Relaxed structures from a DFT study of the L10 TiAl(101) / 7.2 Cl atoms per nm² / L10 TiAl(101) junction

They can include metastable forms and reference structures, such as a clean host or a free molecule. Learned potentials proposed many of the starting structures, and made any amorphous part.

The stack (Al52Cl5Ti52), relaxed in r2SCAN under constraints:
109
Lattice="7.4861 0 0 -3.077 9.2796 0 0 0 38" pbc="T T F"
Ti 4.133 0.444 6.5
Al 6.82 1.372 6.5
Ti 2.021 2.3 6.5
Al 4.707 3.228 6.5
Ti -0.092 4.156 6.5
Al 2.595 5.084 6.5
Ti 5.282 6.012 6.5
Al 0.482 6.94 6.5
Ti 3.169 7.868 6.5
Al -1.63 8.796 6.5
Al 5.764 0.17 8.812
Ti 0.964 1.098 8.812
Al 3.651 2.026 8.812
Ti 6.338 2.954 8.812
Al 1.538 3.882 8.812
Ti 4.225 4.81 8.812
Al -0.574 5.738 8.812
Ti 2.113 6.666 8.812
Al 4.799 7.593 8.812
Ti 0 8.521 8.812
Al 2.58 0.834 11.135
Ti 5.279 1.752 11.098
Al 0.497 2.686 11.142
Ti 3.163 3.594 11.139
Al 5.863 4.532 11.124
Ti 1.069 5.48 11.129
Al 3.749 6.375 11.115
Ti -1.06 7.321 11.104
Al 1.625 8.249 11.104
Ti 4.31 9.163 11.116
Ti 4.253 0.551 13.377
Al 6.961 1.507 13.413
Al 4.828 3.324 13.436
Al 2.67 5.184 13.45
Ti 5.374 6.138 13.436
Al 0.546 7.066 13.446
Ti 3.243 7.93 13.386
Al -1.54 8.95 13.425
Ti 0.025 4.299 13.45
Ti 2.153 2.425 13.57
Al 5.966 0.341 15.482
Al -2.524 7.801 15.644
Al 3.811 2.134 15.747
Ti 4.273 4.888 15.658
Al -0.491 5.868 15.723
Ti 2.134 6.791 15.723
Ti 0.063 8.71 15.714
Ti 6.449 3.074 15.804
Al 1.605 3.987 15.878
Ti 1.024 1.292 16.217
Cl 3.843 6.517 17.411
Cl 1.444 8.312 17.655
Ti 5.407 1.335 17.983
Al 5.252 4.043 18.119
Al 2.976 2.569 18.277
Cl 0.136 0.479 18.52
Ti 0.256 2.954 18.476
Cl 1.181 5.301 18.882
Cl -1.173 7.172 19.038
Ti 4.788 3.006 20.523
Al 4.159 0.317 20.696
Ti 2.65 4.869 20.75
Ti 6.836 1.25 20.771
Al 2.003 2.177 20.798
Al 5.236 5.772 20.769
Ti 0.53 6.824 20.763
Ti -1.626 8.713 20.802
Al 3.134 7.66 20.884
Al -0.159 3.96 20.968
Ti 3.655 1.889 23.022
Al 4.246 4.641 23.045
Al 0.028 8.406 23.042
Ti 5.772 0.011 23.078
Al 0.972 0.975 23.073
Al 6.331 2.801 23.095
Ti 1.544 3.759 23.114
Ti -0.554 5.631 23.056
Al 2.136 6.515 23.066
Ti 4.824 7.439 23.05
Ti 2.626 0.71 25.379
Al 5.301 1.622 25.377
Ti 0.512 2.557 25.407
Al 3.201 3.48 25.375
Ti 5.88 4.415 25.366
Al 1.077 5.341 25.39
Ti 3.771 6.265 25.378
Al -1.031 7.203 25.374
Ti 1.651 8.12 25.385
Al 4.343 9.047 25.381
Al 4.252 0.426 27.69
Ti 6.938 1.354 27.69
Al 2.139 2.282 27.69
Ti 4.826 3.21 27.69
Al 0.026 4.138 27.69
Ti 2.713 5.066 27.69
Al 5.4 5.994 27.69
Ti 0.6 6.922 27.69
Al 3.287 7.85 27.69
Ti -1.512 8.778 27.69
Ti 5.882 0.152 30.002
Al 1.083 1.08 30.002
Ti 3.769 2.008 30.002
Al 6.456 2.936 30.002
Ti 1.657 3.864 30.002
Al 4.343 4.792 30.002
Ti -0.456 5.72 30.002
Al 2.231 6.648 30.002
Ti 4.918 7.576 30.002
Al 0.118 8.504 30.002

The stack (Al52Cl5Ti52), relaxed in r2SCAN under constraints:
109
Lattice="7.4861 0 0 -3.077 9.2796 0 0 0 38" pbc="T T F"
Ti 4.133 0.444 6.5
Al 6.82 1.372 6.5
Ti 2.021 2.3 6.5
Al 4.707 3.228 6.5
Ti -0.092 4.156 6.5
Al 2.595 5.084 6.5
Ti 5.282 6.012 6.5
Al 0.482 6.94 6.5
Ti 3.169 7.868 6.5
Al -1.63 8.796 6.5
Al 5.764 0.17 8.812
Ti 0.964 1.098 8.812
Al 3.651 2.026 8.812
Ti 6.338 2.954 8.812
Al 1.538 3.882 8.812
Ti 4.225 4.81 8.812
Al -0.574 5.738 8.812
Ti 2.113 6.666 8.812
Al 4.799 7.593 8.812
Ti 0 8.521 8.812
Al 2.581 0.833 11.14
Ti 5.28 1.75 11.099
Al 0.498 2.685 11.141
Ti 3.164 3.595 11.143
Al 5.863 4.529 11.121
Ti 1.068 5.482 11.129
Al 3.746 6.373 11.11
Ti -1.064 7.318 11.102
Al 1.623 8.25 11.104
Ti 4.31 9.162 11.116
Ti 4.257 0.558 13.379
Al 6.961 1.498 13.416
Al 4.826 3.321 13.438
Ti 0.018 4.289 13.448
Ti 5.367 6.127 13.421
Ti 3.244 7.921 13.374
Al -1.536 8.945 13.432
Al 2.661 5.182 13.454
Al 0.542 7.068 13.451
Ti 2.151 2.422 13.576
Al 5.964 0.323 15.472
Ti 4.276 4.895 15.649
Al -2.519 7.784 15.641
Al -0.496 5.864 15.703
Ti 2.121 6.808 15.735
Ti 0.077 8.719 15.744
Al 3.812 2.14 15.779
Ti 6.445 3.049 15.793
Al 1.596 3.981 15.875
Ti 1.017 1.277 16.228
Cl 3.828 6.504 17.405
Cl 1.333 8.191 17.738
Ti 5.371 1.165 17.976
Al 5.161 3.868 18.083
Al 2.92 2.372 18.318
Cl 0.097 0.362 18.518
Ti 0.215 2.847 18.512
Cl 1.186 5.165 18.846
Cl -1.226 6.982 19.079
Ti 4.745 2.806 20.511
Al 4.122 0.122 20.717
Ti 2.6 4.668 20.744
Ti 6.795 1.056 20.787
Al 1.955 1.987 20.828
Al 5.192 5.576 20.791
Ti 0.498 6.618 20.779
Ti -1.663 8.518 20.846
Al 3.104 7.469 20.904
Al -0.208 3.766 21.011
Ti 3.61 1.692 23.041
Al 0.926 0.784 23.1
Al 6.286 2.607 23.118
Ti 1.5 3.567 23.143
Al 4.203 4.445 23.059
Ti -0.594 5.446 23.093
Al 2.098 6.319 23.082
Ti 4.784 7.247 23.083
Al -0.011 8.211 23.067
Ti 2.654 9.095 23.1
Ti 2.58 0.514 25.402
Al 5.255 1.426 25.399
Ti 0.467 2.362 25.432
Al 3.157 3.283 25.396
Ti 5.836 4.222 25.39
Al 1.033 5.145 25.415
Ti 3.725 6.068 25.4
Al -1.076 7.008 25.402
Ti 1.605 7.921 25.405
Al 4.297 8.853 25.406
Al 4.206 0.231 27.714
Ti 6.893 1.159 27.714
Al 2.093 2.087 27.714
Ti 4.78 3.015 27.714
Al -0.019 3.942 27.714
Ti 2.667 4.87 27.714
Al 5.354 5.798 27.714
Ti 0.555 6.726 27.714
Al 3.241 7.654 27.714
Ti -1.558 8.582 27.714
Al 1.037 0.884 30.026
Ti 3.724 1.812 30.026
Al 6.41 2.74 30.026
Ti 1.611 3.668 30.026
Al 4.298 4.596 30.026
Ti -0.502 5.524 30.026
Al 2.185 6.452 30.026
Ti 4.872 7.38 30.026
Al 0.073 8.308 30.026
Ti 2.759 9.236 30.026

The stack (Al52Cl5Ti52), relaxed in r2SCAN under constraints:
109
Lattice="7.4861 0 0 -3.077 9.2796 0 0 0 38" pbc="T T F"
Ti 4.133 0.444 6.5
Al 6.82 1.372 6.5
Ti 2.021 2.3 6.5
Al 4.707 3.228 6.5
Ti -0.092 4.156 6.5
Al 2.595 5.084 6.5
Ti 5.282 6.012 6.5
Al 0.482 6.94 6.5
Ti 3.169 7.868 6.5
Al -1.63 8.796 6.5
Al 5.764 0.17 8.812
Ti 0.964 1.098 8.812
Al 3.651 2.026 8.812
Ti 6.338 2.954 8.812
Al 1.538 3.882 8.812
Ti 4.225 4.81 8.812
Al -0.574 5.738 8.812
Ti 2.113 6.666 8.812
Al 4.799 7.593 8.812
Ti 0 8.521 8.812
Al 2.581 0.844 11.146
Ti 5.278 1.748 11.094
Al 5.873 4.519 11.115
Al 3.744 6.373 11.094
Ti -1.061 7.309 11.083
Al 1.616 8.257 11.102
Ti 4.308 9.161 11.104
Al 0.496 2.679 11.154
Ti 3.168 3.609 11.171
Ti 1.078 5.481 11.154
Ti 3.235 7.915 13.336
Ti 4.273 0.574 13.404
Al 6.943 1.464 13.409
Al 4.84 3.3 13.422
Ti 5.364 6.115 13.355
Al -1.535 8.926 13.4
Ti 0.006 4.27 13.47
Al 2.641 5.174 13.546
Al 0.531 7.085 13.455
Ti 2.115 2.443 13.656
Al 5.932 0.256 15.591
Ti 4.331 4.788 15.625
Al -0.509 5.802 15.639
Al -2.55 7.732 15.557
Ti 2.097 6.927 15.737
Al 3.786 2.099 15.784
Ti 6.471 2.968 15.77
Ti 0.048 8.738 15.757
Al 1.069 1.209 15.917
Ti 1.599 3.94 16.315
Cl 3.118 5.611 17.475
Cl 0.764 7.555 17.762
Al 4.839 3.159 18.035
Ti 4.911 0.358 18.073
Al 2.583 1.634 18.225
Ti -0.157 1.977 18.381
Cl 4.01 8.777 18.633
Cl 0.665 4.326 18.705
Cl -1.719 6.198 19.023
Ti 4.292 2.038 20.475
Al 1.53 1.188 20.748
Ti 2.11 3.875 20.652
Al 4.713 4.795 20.744
Ti 0.019 5.818 20.711
Al 0.598 8.611 20.7
Ti 6.331 0.274 20.816
Ti -2.119 7.73 20.809
Al -0.653 2.962 20.924
Al 2.61 6.67 20.887
Ti 3.156 0.897 22.996
Al 3.724 3.657 23.005
Ti -1.068 4.646 23.022
Al 1.624 5.517 23.039
Ti 4.321 6.462 23.041
Al -0.466 7.409 23.022
Al 5.82 1.828 23.072
Ti 1.03 2.762 23.079
Ti 2.199 8.304 23.09
Al -2.603 9.269 23.063
Al 2.691 2.492 25.346
Ti 5.372 3.43 25.339
Al 4.79 0.637 25.36
Ti 0 1.564 25.383
Al 0.57 4.347 25.361
Ti 3.265 5.278 25.356
Al -1.535 6.211 25.351
Ti 1.145 7.128 25.37
Al 3.84 8.057 25.368
Ti -0.957 8.996 25.356
Ti 6.431 0.364 27.668
Al 1.631 1.292 27.668
Ti 4.318 2.22 27.668
Al -0.481 3.148 27.668
Ti 2.206 4.076 27.668
Al 4.892 5.004 27.668
Ti 0.093 5.932 27.668
Al 2.78 6.86 27.668
Ti -2.02 7.787 27.668
Al 0.667 8.715 27.668
Al 0.575 0.089 29.98
Ti 3.262 1.017 29.98
Al 5.949 1.945 29.98
Ti 1.149 2.873 29.98
Al 3.836 3.801 29.98
Ti -0.963 4.729 29.98
Al 1.723 5.657 29.98
Ti 4.41 6.585 29.98
Al -0.389 7.513 29.98
Ti 2.297 8.441 29.98

The stack (Al53Cl5Ti53), relaxed in r2SCAN under constraints:
111
Lattice="7.4861 0 0 -3.077 9.2796 0 0 0 38" pbc="T T F"
Ti 4.133 0.444 6.5
Al 6.82 1.372 6.5
Ti 2.021 2.3 6.5
Al 4.707 3.228 6.5
Ti -0.092 4.156 6.5
Al 2.595 5.084 6.5
Ti 5.282 6.012 6.5
Al 0.482 6.94 6.5
Ti 3.169 7.868 6.5
Al -1.63 8.796 6.5
Al 5.764 0.17 8.812
Ti 0.964 1.098 8.812
Al 3.651 2.026 8.812
Ti 6.338 2.954 8.812
Al 1.538 3.882 8.812
Ti 4.225 4.81 8.812
Al -0.574 5.738 8.812
Ti 2.113 6.666 8.812
Al 4.799 7.593 8.812
Ti 0 8.521 8.812
Al 2.596 0.837 11.114
Al 0.498 2.679 11.138
Ti 3.189 3.619 11.149
Al 5.876 4.524 11.127
Ti 1.061 5.459 11.127
Al 3.741 6.393 11.11
Ti -1.058 7.32 11.106
Al 1.62 8.248 11.109
Ti 4.299 9.171 11.088
Ti 5.29 1.753 11.155
Ti 4.241 0.547 13.42
Ti 5.337 6.07 13.38
Al 0.53 7.057 13.436
Ti 3.255 7.997 13.393
Al -1.516 8.949 13.361
Al 6.934 1.493 13.47
Ti 2.186 2.446 13.456
Al 4.854 3.317 13.501
Ti 0.035 4.254 13.472
Al 2.694 5.201 13.474
Al -2.509 7.769 15.456
Ti 2.112 6.867 15.649
Ti 1.124 1.221 15.714
Al -0.528 5.82 15.672
Ti 0.106 8.704 15.738
Al 5.934 0.354 15.775
Al 3.847 2.123 15.8
Al 1.679 4.029 15.821
Ti 4.313 4.842 15.784
Ti -0.902 3.104 16
Cl 3.774 6.611 17.339
Cl 0.797 7.458 17.737
Cl 1.695 0.307 17.927
Ti 2.32 2.586 18.149
Al 4.974 3.221 18.143
Ti 4.346 0.561 18.301
Al 0.224 4.325 18.409
Ti -0.372 1.638 18.52
Al 3.01 4.945 18.793
Cl 3.277 8.745 19.183
Cl -1.791 6.743 19.368
Ti 3.868 2.682 20.66
Al 1.177 1.784 20.905
Al -0.967 3.592 20.856
Ti 1.674 4.498 20.93
Al 0.224 9.201 21.028
Ti 5.941 0.877 21.08
Al 4.378 5.402 21.121
Ti -0.298 6.39 21.114
Al 2.261 7.194 21.148
Ti -2.486 8.331 21.062
Ti 2.762 1.489 23.236
Al 0.093 0.566 23.31
Al 5.426 2.432 23.262
Ti 0.612 3.31 23.262
Al 3.326 4.242 23.284
Ti -1.428 5.198 23.301
Ti 3.968 7.05 23.321
Al -0.842 7.993 23.301
Ti 1.823 8.882 23.327
Al 1.268 6.074 23.356
Ti 1.736 0.286 25.604
Al 4.408 1.219 25.599
Ti -0.389 2.144 25.613
Al 2.302 3.068 25.589
Ti 4.994 4.001 25.587
Al 0.202 4.913 25.619
Ti 2.898 5.862 25.635
Al -1.907 6.782 25.62
Ti 0.774 7.702 25.636
Al 3.461 8.642 25.621
Al 3.367 0.012 27.922
Ti 6.054 0.94 27.922
Al 1.255 1.868 27.922
Ti 3.941 2.796 27.922
Al -0.858 3.724 27.922
Ti 1.829 4.652 27.922
Al 4.516 5.58 27.922
Ti -0.284 6.508 27.922
Al 2.403 7.436 27.922
Ti -2.396 8.364 27.922
Al 0.198 0.666 30.234
Ti 2.885 1.594 30.234
Al 5.572 2.522 30.234
Ti 0.773 3.449 30.234
Al 3.459 4.377 30.234
Ti -1.34 5.305 30.234
Al 1.347 6.233 30.234
Ti 4.033 7.161 30.234
Al -0.766 8.089 30.234
Ti 1.921 9.017 30.234

The stack (Al50Cl5Ti50), relaxed in r2SCAN under constraints:
105
Lattice="7.4861 0 0 -3.077 9.2796 0 0 0 38" pbc="T T F"
Ti 4.133 0.444 6.5
Al 6.82 1.372 6.5
Ti 2.021 2.3 6.5
Al 4.707 3.228 6.5
Ti -0.092 4.156 6.5
Al 2.595 5.084 6.5
Ti 5.282 6.012 6.5
Al 0.482 6.94 6.5
Ti 3.169 7.868 6.5
Al -1.63 8.796 6.5
Al 5.764 0.17 8.812
Ti 0.964 1.098 8.812
Al 3.651 2.026 8.812
Ti 6.338 2.954 8.812
Al 1.538 3.882 8.812
Ti 4.225 4.81 8.812
Al -0.574 5.738 8.812
Ti 2.113 6.666 8.812
Al 4.799 7.593 8.812
Ti 0 8.521 8.812
Al 2.592 0.836 11.135
Ti 5.28 1.731 11.11
Al 0.487 2.681 11.142
Ti 3.187 3.615 11.135
Al 5.873 4.524 11.118
Ti 1.056 5.465 11.127
Al 3.735 6.387 11.103
Ti -1.064 7.33 11.107
Al 1.622 8.249 11.111
Ti 4.303 9.168 11.102
Ti 4.248 0.536 13.44
Ti 5.352 6.1 13.357
Al 0.555 7.068 13.42
Ti 3.257 7.972 13.375
Al 6.942 1.494 13.459
Ti 2.136 2.442 13.488
Al 4.83 3.308 13.458
Ti 0.028 4.296 13.508
Al 2.663 5.173 13.484
Al -1.534 8.9 13.464
Al 5.931 0.318 15.648
Al 3.806 2.145 15.639
Al -0.489 5.941 15.611
Al 4.909 7.69 15.586
Ti 4.257 4.892 15.739
Ti 2.162 6.758 15.715
Ti 1.64 3.953 15.819
Ti 1.096 1.127 15.874
Ti 6.426 3.033 15.862
Ti 0.088 8.617 15.881
Cl 2.651 5.251 17.546
Cl 0.583 2.725 17.691
Cl 1.797 8.248 17.71
Cl 5.654 4.561 17.767
Cl 2.014 0.068 17.945
Ti 2.616 0.764 20.327
Al 5.294 1.701 20.362
Ti 0.517 2.715 20.37
Al 3.17 3.513 20.404
Ti 5.844 4.521 20.36
Al 1.013 5.422 20.418
Al 3.855 6.466 20.386
Ti 1.7 8.206 20.388
Al -1.015 7.278 20.457
Al 4.328 9.152 20.465
Ti 2.73 5.181 22.609
Al 4.264 0.53 22.656
Ti 6.935 1.442 22.719
Al 2.147 2.392 22.664
Ti 4.819 3.282 22.707
Al 0.025 4.249 22.68
Al 5.421 6.094 22.701
Ti 0.586 7.017 22.738
Al 3.297 7.961 22.708
Ti -1.49 8.904 22.732
Ti 5.893 0.266 25.02
Al 1.086 1.195 25.012
Ti 3.768 2.098 24.995
Al 6.464 3.045 25.008
Ti 1.675 3.977 24.992
Al 4.347 4.897 24.991
Ti -0.439 5.824 25.032
Al 2.253 6.743 24.997
Ti 4.934 7.687 25.005
Al 0.132 8.606 25.018
Ti 2.729 0.917 27.317
Al 5.416 1.845 27.317
Ti 0.617 2.773 27.317
Al 3.303 3.701 27.317
Ti -1.496 4.629 27.317
Al 1.191 5.557 27.317
Ti 3.877 6.485 27.317
Al -0.922 7.413 27.317
Ti 1.765 8.341 27.317
Al -3.034 9.268 27.317
Al 4.36 0.642 29.629
Ti -0.44 1.57 29.629
Al 2.247 2.498 29.629
Ti 4.934 3.426 29.629
Al 0.134 4.354 29.629
Ti 2.821 5.282 29.629
Al -1.978 6.21 29.629
Ti 0.709 7.138 29.629
Al 3.395 8.066 29.629
Ti -1.404 8.994 29.629

The stack (Al50Cl5Ti50), relaxed in r2SCAN under constraints:
105
Lattice="7.4861 0 0 -3.077 9.2796 0 0 0 38" pbc="T T F"
Ti 4.133 0.444 6.5
Al 6.82 1.372 6.5
Ti 2.021 2.3 6.5
Al 4.707 3.228 6.5
Ti -0.092 4.156 6.5
Al 2.595 5.084 6.5
Ti 5.282 6.012 6.5
Al 0.482 6.94 6.5
Ti 3.169 7.868 6.5
Al -1.63 8.796 6.5
Al 5.764 0.17 8.812
Ti 0.964 1.098 8.812
Al 3.651 2.026 8.812
Ti 6.338 2.954 8.812
Al 1.538 3.882 8.812
Ti 4.225 4.81 8.812
Al -0.574 5.738 8.812
Ti 2.113 6.666 8.812
Al 4.799 7.593 8.812
Ti 0 8.521 8.812
Al 2.588 0.834 11.116
Ti 5.287 1.759 11.132
Al 0.479 2.683 11.134
Ti 3.163 3.599 11.108
Al 5.859 4.541 11.128
Ti 1.061 5.461 11.128
Al 3.756 6.386 11.12
Ti -1.048 7.332 11.126
Al 1.639 8.245 11.104
Ti 4.316 9.175 11.121
Ti 4.201 0.527 13.374
Ti 2.122 2.414 13.446
Al 4.827 3.364 13.434
Ti 0.006 4.258 13.437
Ti 5.414 6.153 13.435
Al 0.604 7.035 13.443
Ti 3.266 7.972 13.395
Al 6.902 1.485 13.5
Al 2.701 5.195 13.457
Al -1.552 8.919 13.466
Al 5.856 0.256 15.637
Al 3.832 2.18 15.585
Al 1.703 4.061 15.671
Al -0.387 5.916 15.673
Al -2.562 7.755 15.707
Ti 0.115 8.631 15.694
Ti 1.011 1.25 15.847
Ti 4.375 4.915 15.789
Ti 2.257 6.776 15.849
Ti -1.016 3.106 15.978
Cl 2.914 1.087 17.465
Cl -0.129 1.93 17.993
Cl 5.102 4.233 18.031
Cl 2.486 6.525 18.375
Cl -0.579 7.665 18.858
Ti 0.021 1.957 20.517
Ti 5.372 3.839 20.517
Ti 3.269 5.664 20.527
Ti 1.261 7.508 20.52
Ti 2.172 0.105 20.643
Al 4.839 0.993 20.642
Al 2.68 2.849 20.646
Al 0.555 4.666 20.684
Al -1.576 6.543 20.711
Al 3.888 8.486 20.714
Al 1.671 1.7 22.894
Ti 4.344 2.597 22.912
Al -0.446 3.546 22.891
Ti 2.24 4.47 22.936
Al 4.928 5.378 22.919
Ti 0.144 6.33 22.884
Al 2.843 7.262 22.879
Ti -1.947 8.193 22.948
Al 0.739 9.108 22.886
Ti 6.487 0.768 22.963
Al 0.633 0.492 25.24
Ti 3.32 1.417 25.225
Al 5.995 2.355 25.23
Ti 1.202 3.273 25.224
Al 3.893 4.201 25.224
Ti -0.899 5.141 25.231
Al 1.782 6.06 25.221
Ti 4.467 6.986 25.228
Al -0.323 7.91 25.226
Ti 2.357 8.846 25.232
Ti 2.267 0.22 27.537
Al 4.954 1.148 27.537
Ti 0.154 2.076 27.537
Al 2.841 3.004 27.537
Ti 5.528 3.932 27.537
Al 0.728 4.86 27.537
Ti 3.415 5.788 27.537
Al -1.384 6.716 27.537
Ti 1.303 7.644 27.537
Al 3.989 8.572 27.537
Ti 6.584 0.874 29.849
Al 1.785 1.802 29.849
Ti 4.471 2.729 29.849
Al -0.328 3.657 29.849
Ti 2.359 4.585 29.849
Al 5.046 5.513 29.849
Ti 0.246 6.441 29.849
Al 2.933 7.369 29.849
Ti -1.866 8.297 29.849
Al 0.82 9.225 29.849

The stack (Al50Cl5Ti50), relaxed in r2SCAN under constraints:
105
Lattice="7.4861 0 0 -3.077 9.2796 0 0 0 38" pbc="T T F"
Ti 4.133 0.444 6.5
Al 6.82 1.372 6.5
Ti 2.021 2.3 6.5
Al 4.707 3.228 6.5
Ti -0.092 4.156 6.5
Al 2.595 5.084 6.5
Ti 5.282 6.012 6.5
Al 0.482 6.94 6.5
Ti 3.169 7.868 6.5
Al -1.63 8.796 6.5
Al 5.764 0.17 8.812
Ti 0.964 1.098 8.812
Al 3.651 2.026 8.812
Ti 6.338 2.954 8.812
Al 1.538 3.882 8.812
Ti 4.225 4.81 8.812
Al -0.574 5.738 8.812
Ti 2.113 6.666 8.812
Al 4.799 7.593 8.812
Ti 0 8.521 8.812
Al 2.602 0.826 11.121
Ti 5.299 1.772 11.134
Al 0.494 2.676 11.117
Ti 3.174 3.605 11.109
Al 5.858 4.544 11.111
Ti 1.056 5.463 11.124
Al 3.737 6.407 11.132
Ti -1.058 7.326 11.097
Al 1.642 8.252 11.138
Ti 4.315 9.173 11.137
Ti 4.247 0.588 13.422
Ti 2.132 2.428 13.411
Ti -0.007 4.245 13.397
Al 2.692 5.189 13.421
Ti 5.404 6.132 13.391
Al 0.569 7.055 13.428
Al -1.521 8.901 13.449
Al 6.92 1.478 13.465
Al 4.803 3.34 13.473
Ti 3.259 7.969 13.521
Al 5.897 0.357 15.726
Al 1.661 3.998 15.665
Ti 4.289 4.944 15.741
Al -0.482 5.872 15.672
Al 2.135 6.684 15.743
Al -2.51 7.728 15.712
Ti 1.063 1.155 15.759
Al 3.773 2.169 15.768
Ti 6.45 3.106 15.803
Ti 0.145 8.629 15.769
Cl -0.434 3.802 18.185
Cl 0.998 1.145 18.439
Cl 4.191 4.901 18.421
Cl 0.336 8.589 18.362
Cl 3.339 7.898 18.583
Ti 5.902 4.533 20.249
Ti 2.641 0.837 20.267
Ti 0.485 2.743 20.256
Ti 4.349 9.197 20.31
Ti 3.828 6.392 20.415
Ti 1.733 8.258 20.391
Al 5.26 1.725 20.49
Al 3.135 3.553 20.48
Al 1.08 5.46 20.543
Al -1.007 7.209 20.518
Ti 6.931 1.428 22.641
Al 3.326 7.977 22.646
Ti -1.524 8.854 22.621
Al 4.236 0.562 22.672
Al 2.125 2.376 22.671
Ti 4.818 3.334 22.689
Al 0.038 4.249 22.665
Al 5.435 6.082 22.709
Ti 2.732 5.178 22.754
Ti 0.638 7.05 22.772
Ti 5.88 0.255 24.994
Al 1.094 1.189 24.987
Ti 3.787 2.139 25.019
Al 6.475 3.034 24.994
Ti 1.687 3.982 25.027
Al 4.368 4.901 25.018
Ti -0.432 5.821 25.023
Al 2.256 6.763 25.026
Ti 4.934 7.685 25.002
Al 0.118 8.626 25.011
Ti 2.73 0.917 27.316
Al 5.416 1.845 27.316
Ti 0.617 2.773 27.316
Al 3.304 3.701 27.316
Ti -1.496 4.629 27.316
Al 1.191 5.557 27.316
Ti 3.878 6.485 27.316
Al -0.922 7.413 27.316
Ti 1.765 8.341 27.316
Al -3.034 9.269 27.316
Al 4.36 0.642 29.629
Ti -0.439 1.57 29.629
Al 2.247 2.498 29.629
Ti 4.934 3.426 29.629
Al 0.135 4.354 29.629
Ti 2.821 5.282 29.629
Al -1.978 6.21 29.629
Ti 0.709 7.138 29.629
Al 3.396 8.066 29.629
Ti -1.404 8.994 29.629

The stack (Al53Cl5Ti53), relaxed in r2SCAN under constraints:
111
Lattice="7.4861 0 0 -3.077 9.2796 0 0 0 38" pbc="T T F"
Ti 4.133 0.444 6.5
Al 6.82 1.372 6.5
Ti 2.021 2.3 6.5
Al 4.707 3.228 6.5
Ti -0.092 4.156 6.5
Al 2.595 5.084 6.5
Ti 5.282 6.012 6.5
Al 0.482 6.94 6.5
Ti 3.169 7.868 6.5
Al -1.63 8.796 6.5
Al 5.764 0.17 8.812
Ti 0.964 1.098 8.812
Al 3.651 2.026 8.812
Ti 6.338 2.954 8.812
Al 1.538 3.882 8.812
Ti 4.225 4.81 8.812
Al -0.574 5.738 8.812
Ti 2.113 6.666 8.812
Al 4.799 7.593 8.812
Ti 0 8.521 8.812
Al 2.601 0.83 11.133
Ti 5.299 1.765 11.147
Al 0.502 2.675 11.13
Ti 3.166 3.601 11.119
Al 5.853 4.54 11.109
Ti 1.053 5.468 11.102
Al 3.739 6.395 11.117
Ti -1.062 7.322 11.111
Al 1.633 8.256 11.118
Ti 4.316 9.173 11.137
Ti 4.28 0.577 13.421
Al 4.825 3.333 13.437
Ti -0.014 4.248 13.375
Al 2.672 5.215 13.413
Ti 5.372 6.147 13.415
Al 0.568 7.059 13.416
Ti 3.273 7.982 13.449
Al -1.524 8.951 13.426
Al 6.954 1.486 13.495
Ti 2.162 2.422 13.498
Al 1.647 4.048 15.634
Ti 4.307 4.878 15.616
Al -0.49 5.796 15.634
Al 5.957 0.352 15.744
Ti 2.123 6.852 15.687
Al -2.506 7.791 15.696
Ti 0.081 8.696 15.668
Al 3.785 2.166 15.856
Ti 6.394 3.061 15.865
Ti 1.15 1.25 15.965
Cl 3.729 6.344 17.338
Cl 0.764 7.781 17.734
Al 0.286 4.108 17.927
Ti 4.584 0.666 18.206
Al 4.992 3.332 18.235
Ti -0.274 1.685 18.54
Al 2.377 2.255 18.476
Ti -1.257 8.856 18.527
Cl 3.647 8.688 18.983
Cl 1.531 5.597 19.234
Cl -1.576 6.397 19.2
Ti 4.127 2.216 20.673
Al 1.41 1.28 20.92
Al -0.735 3.17 20.888
Ti 1.927 3.981 20.933
Al 0.445 8.784 20.94
Ti 6.187 0.454 21.081
Al 4.593 4.92 21.066
Ti -0.071 5.976 21.085
Ti -2.23 7.833 21.085
Al 2.566 6.844 21.287
Ti 3.007 1.036 23.232
Al 0.336 0.114 23.308
Al 5.678 1.991 23.263
Ti 0.868 2.86 23.274
Al 3.582 3.785 23.27
Ti -1.187 4.753 23.288
Al 1.514 5.62 23.339
Ti 4.238 6.593 23.349
Al -0.6 7.548 23.308
Ti 2.055 8.448 23.328
Al 4.655 0.771 25.6
Ti -0.137 1.695 25.614
Al 2.552 2.617 25.589
Ti 5.243 3.546 25.585
Al 0.448 4.465 25.616
Ti 3.146 5.409 25.636
Al -1.654 6.325 25.623
Ti 1.021 7.256 25.632
Al 3.703 8.19 25.623
Ti -1.1 9.115 25.601
Ti 6.302 0.489 27.921
Al 1.503 1.417 27.921
Ti 4.19 2.345 27.921
Al -0.609 3.273 27.921
Ti 2.077 4.201 27.921
Al 4.764 5.129 27.921
Ti -0.035 6.057 27.921
Al 2.651 6.985 27.921
Ti -2.148 7.913 27.921
Al 0.539 8.841 27.921
Al 0.447 0.215 30.233
Ti 3.134 1.143 30.233
Al 5.82 2.071 30.233
Ti 1.021 2.999 30.233
Al 3.708 3.927 30.233
Ti -1.092 4.855 30.233
Al 1.595 5.782 30.233
Ti 4.282 6.71 30.233
Al -0.518 7.638 30.233
Ti 2.169 8.566 30.233
